DFT results

With RPBE, we obtain for TiVSi2 in Cmmm a volume per atom of 14.1 A^3/atom.